First-principles data

- Pb2OI2 (space group Ibam, No. 72): HSE06 calculated direct band gap 2.99 eV
- Cs4BiH (space group Cmc21, No. 36): DD-r2SCANH with spin-orbit coupling bandgap difference (lowest direct − fundamental, DD-r2SCANH) 0.25 eV